First-principles data

With r2SCAN0, we obtain for CsPO₂S [P1̄] a ΔHf of -1.9 eV/atom.

With HSE06, we obtain for Ca₃NiMn₆O₁₆ [Cm] a computed band-gap energy of 3.4 eV.

With HSE06, we obtain for half-Heusler LiMgP [F-43m] an atomic volume of 18 Å³/atom.

Calculations on La₂Ni₄B₅ [C2/m] (treated as non-magnetic) with PBE yield an atomic volume of 12 Å³/atom.

With r²SCAN, we obtain for LaReO₂N [Pnma] a computed smallest direct band-gap energy Eg,dir of 0.32 eV.

Calculations on Cs₂ZnBr₄ (caesium tetrabromozincate) [Pnma] with HSEsol yield a ΔHf of -1.6 eV/atom.

Calculations on Na₅GaO₄ [P4̄m2] with r²SCAN yield a ρ of 2.93 g/cm3 and a cohesive energy of the solid of 3.61 eV/atom. In the lab, Na5GaO4 (orthorhombic, Pbca) shows a density of 3.04 g/cm³.

Calculations on LiSr2AuP2 [P-6m2] with HSE06 yield a computed smallest direct band-gap energy Eg,dir of 0.34 eV.

With r2SCAN+rVV10, we obtain for rock-salt tantalum(IV) carbide [Fm3̄m] a ρ of 14.50 g/cm3, an E_compound − E_competing phases of -39 meV/atom, a cohesive energy of the solid of 8.75 eV/atom and a DOS(EF) of 0.30 per eV per atom. In the lab, it shows a density of 14.53 g/cm³ (NaCl type, theoretical density) and a cohesive energy of 8.485 eV per atom (NaCl-type).

Calculations on TiBr₃ (titanium(III) bromide) [P1̄] with r2SCAN+rVV10 yield a ΔHf of -1.4 eV/atom. In experiments on TiBr3 (phase not stated), the formation enthalpy is -548.5 kJ/mol, or -1.421 eV/atom (298 K).

With PBE, we obtain for Gd2Mg2CuAg3 [Pn-3m] a ΔHf of -0.3 eV/atom.

With r2SCAN+rVV10, we obtain for Ruddlesden-Popper distrontium titanate [I4/mmm] a bulk elastic modulus of 144 GPa.

With r2SCAN+rVV10, we obtain for Cs2InGaBr6 [Fm-3m] a ΔHf of -1.4 eV/atom.

Calculations on Ra2TiTcO6 [Amm2] with r2SCAN+U yield an atomic volume of 14 Å³/atom.

Calculations on IrSeBr [P63mc] with r2SCAN+rVV10 yield a magnetic moment of 0.0 μB per atom.

With r²SCAN, we obtain for Mn₄RuB₂P [I4/mcm] a magnetic moment of 1.4 μB per atom.

Calculations on KBe2H5 [C2] with r²SCAN yield a high-frequency dielectric constant ε∞ (r2SCAN) of 2.72.

With PBEsol, quasi-harmonic to first order, we obtain for RbKMgF4 [I4mm] an average linear thermal expansion coefficient at 300 K (PBEsol) of 27.2 ppm/K, a thermodynamic Gruneisen parameter γth from PBEsol at T = 300 K of 1.44 and an αV BT (300 K, PBEsol) of 3.42 MPa/K.

With r²SCAN, we obtain for NiZr₄S₈ [P2₁/m] an atomic volume of 21 Å³/atom.

Calculations on Ti₂RuOs₃Ge₂ [P4/nmm] with r²SCAN yield a ρ of 13.53 g/cm3, an E_compound − E_competing phases of 0 meV/atom, a cohesive energy of the solid of 6.49 eV/atom and a DOS(EF) of 0.01 per eV per atom.

With r2SCAN+rVV10, we obtain for Ta4C3Sb2 [P-3m1] a ΔHf of -0.5 eV/atom.

With r²SCAN, we obtain for KWN2 [I-42d] an atomic volume of 18 Å³/atom.

Calculations on Ca₂SbI [R3̄m] with HSE06 yield a computed smallest direct band-gap energy Eg,dir of 2.17 eV.

Calculations on PdVF7 [Cm] with r2SCAN+U yield a magnetic moment of 0.0 μB per atom.